Calculations on SnBi2Sb2Te7 (space group P-3m1) (at 0.5 GPa) with PBE+D3(BJ) yield an average volume per atom of 31.9 A^3/atom. With EAM (force field), we obtain for dhcp aluminum (space group P6_3/mmc) a wavenumber of the lowest-lying optical phonon at the Brillouin zone centre (negative if imaginary) of 75.61 1/cm. With HSE03, we obtain for ordered W0.5Mo0.5Si2 (space group P2) (+1.6% biaxial strain in the (010) plane) a computed Eg^dir of 0.913 eV. Calculations on VRuSi (space group F-43m) with rSCAN yield a density of electronic states g(E) within roughly 0.2 eV on either side of the Fermi level of 1.424 states/eV per atom and a ⟨vF⟩ of 2.409 10⁵ m/s. With hybrid DFT (HSE06), we obtain for germanium disulfide (GeS2) (space group P4_2/nmc) a computed band gap of 2.02 eV. In experiments on GeS2 (phase not stated), the band gap is 3.4 eV. With DFT (PBEsol), we obtain for YSc2In2N5 (space group R3m) (+1% biaxial strain in the (0001) plane) a computed band gap of 1.23 eV. With DFT (PBEsol), we obtain for cubic perovskite cesium cadmium fluoride (-2% biaxial strain in the (001) plane) a strain-induced change in total energy of 6.761 meV/atom and a mean biaxial stress (tension positive) of -2.829 GPa. With DFT (PBE), we obtain for Ti2NiSi (space group I-4m2) (on the lattice of Mn2NiSi) a computed band gap of 0.00 eV. With GFN1-xTB (tight binding), we obtain for B2AsN (space group P-4m2) (remark: without LO-TO splitting) a highest phonon wavenumber at q = 0 (without LO–TO splitting) of 851 1/cm. Calculations on MgCd2SSe2 (space group Imm2) with DFT (PBE) yield an electron effective mass m* of 0.13 m_e. Calculations on Ga2STe2 (space group R3m) with PET-MAD-S 1.6 (machine-learned potential) (remark: doubtful: it includes the strain energy of another functional's geometry) yield a heat of formation of -0.32 eV atom⁻¹. Calculations on PtFeNi6 (space group Fm-3m) (-0.75% biaxial strain in the (001) plane) with DFT (PBEsol) yield an average volume per atom of 11.1 A^3/atom. Calculations on ordered Sn0.25Si0.25Ge0.5 (space group R3m) (+1% biaxial strain in the (10-10) plane) with DFT (PBEsol) yield a density of electronic states g(E) within roughly 0.2 eV on either side of the Fermi level of 0.066 states/eV per atom, a strain-induced change in total energy of 1.881 meV/atom and a mean biaxial stress (tension positive) of 1.253 GPa. With PW91+U, we obtain for Ti3VO8 (space group C2/m) a largest atomic spin magnetic moment of 0.969 Bohr magnetons. Calculations on SnZrO3 (space group R3m) (-0.5% biaxial strain in the (0001) plane) with DFT (r2SCAN) yield a low-frequency dielectric constant of 22.5. Calculations on BeAl2P2S (space group P-6m2) with DFT (PBE) (remark: without LO-TO splitting) yield a highest phonon wavenumber at q = 0 (without LO–TO splitting) of 878 1/cm.